DFT results

The (001) surface of alpha-cristobalite-like CO2 in P41212 (8.5 Å film) was studied in DFT-PBE, where its surface formation energy equals -0.74 J/m².